CeRh6Si4 (space group P-6m2) was studied in DFT-r2SCAN, where its energy of formation equals -1.03 eV per atom.
Within DFT-r2SCAN, Mg$_{3}$Pd$_{2}$Sn$_{3}$ (space group Cmcm, orthorhombic) is found to have an energy of formation of -0.38 eV per atom.
Mg$_{5}$Pt$_{6}$Rh (space group Immm, orthorhombic) was studied in DFT-r2SCAN, where its energy of formation equals -0.75 eV per atom.
matlockite-type BrEuF was studied in DFT-r2SCAN, where its energy of formation equals -3.28 eV per atom.
Within r2SCAN+U+rVV10, Cl$_{7}$Cu$_{10}$O$_{16}$Pb$_{2}$Se$_{4}$ (space group Cm, monoclinic) is found to have an energy of formation of -0.92 eV per atom.
Br$_{6}$Cu$_{2}$Hg (space group C2/c, monoclinic) was studied in r2SCAN+U+rVV10, where its energy of formation equals -0.41 eV per atom.
Within DFT-r2SCAN, SrLa5Sn3 (space group P63/mcm) is found to have an energy of formation of -0.72 eV per atom.
C$_{2}$PtRb$_{2}$ (space group P-3m1, trigonal) was studied in DFT-r2SCAN, where its energy of formation equals -0.16 eV per atom.
HoSb$_{2}$Se$_{6}$Tl$_{3}$ (space group C2/m, monoclinic) was studied in r2SCAN+rVV10, where its energy of formation equals -0.79 eV per atom.
Within r2SCAN+U+rVV10, ClFeO$_{5}$Te$_{2}$ (space group P2$_{1}$/c, monoclinic) is found to have an energy of formation of -1.27 eV per atom.
Within DFT-r2SCAN, AgAs$_{2}$PuZn (space group P3m1, trigonal) is found to have an energy of formation of -0.65 eV per atom.
Within r2SCAN+U, NiO$_{6}$Pa$_{2}$ (space group Pnnm, orthorhombic) is found to have an energy of formation of -3.27 eV per atom.
Np$_{4}$O$_{11}$Sc$_{4}$ (space group Pm, monoclinic) was studied in r2SCAN+U, where its energy of formation equals -3.55 eV per atom.
Within r2SCAN+rVV10, As$_{3}$Ca$_{7}$N$_{2}$ (space group Cmmm, orthorhombic) is found to have an energy of formation of -1.22 eV per atom.
Zr2RhGa2 (space group P4/mbm) was studied in DFT-r2SCAN, where its energy of formation equals -0.79 eV per atom.
Within r2SCAN+rVV10, CdSeTeZn (space group P3m1, trigonal) is found to have an energy of formation of -0.56 eV per atom.
CsInUTe3 (space group P21/m) was studied in r2SCAN+rVV10, where its energy of formation equals -0.97 eV per atom.
Within DFT-r2SCAN, Al$_{2}$AuNi$_{3}$Zr$_{2}$ (space group P3m1, trigonal) is found to have an energy of formation of -0.65 eV per atom.
Sr2VMoO6 (space group Cmme) was studied in r2SCAN+U, where its energy of formation equals -2.79 eV per atom.
Within DFT-r2SCAN, Zn2InAs2 (space group P-3m1) is found to have an energy of formation of -0.18 eV per atom.
TaV$_{2}$W$_{3}$ (space group P4/mmm, tetragonal) was studied in DFT-r2SCAN, where its energy of formation equals -0.06 eV per atom.
Sc2PdIn8 (space group P4/mmm) was studied in DFT-r2SCAN, where its energy of formation equals -0.42 eV per atom.
In experiments on LaNi2 (phase not stated), the formation enthalpy is -59.9 kJ/mol. LaNi$_{2}$ (space group C2/m, monoclinic) was studied in DFT-r2SCAN, where its energy of formation equals -0.24 eV per atom.
Hf$_{6}$MnP$_{2}$ (space group P-62m, hexagonal) was studied in DFT-r2SCAN, where its energy of formation equals -0.70 eV per atom.
Within DFT-r2SCAN, Co$_{3}$La$_{8}$Rh (space group Cm, monoclinic) is found to have an energy of formation of -0.06 eV per atom.
La$_{3}$NiSi$_{3}$ (space group C2/m, monoclinic) was studied in DFT-r2SCAN, where its energy of formation equals -0.76 eV per atom.
Within r2SCAN+U, BiCrOsO6 (space group P-31c) is found to have an energy of formation of -1.58 eV per atom.
Within r2SCAN+U+rVV10, CoFr$_{3}$O$_{3}$ (space group P2$_{1}$/m, monoclinic) is found to have an energy of formation of -1.35 eV per atom.
Within r2SCAN+rVV10, AgPd$_{2}$Te$_{6}$ (space group C2/m, monoclinic) is found to have an energy of formation of -0.16 eV per atom.
Within r2SCAN+rVV10, GaSbTe$_{2}$Y$_{4}$ (space group P2/m, monoclinic) is found to have an energy of formation of -1.35 eV per atom.
Au$_{2}$InLaSn (space group P4/nmm, tetragonal) was studied in DFT-r2SCAN, where its energy of formation equals -0.71 eV per atom.
Within r2SCAN+U, CrGdO$_{6}$Ru (space group Cc, monoclinic) is found to have an energy of formation of -2.24 eV per atom.